First-principles data

GaCd₂Au in R3m, No. 160, in the AuIn₂Ga lattice by r2SCAN+SOC -> calculated band gap 0.00 eV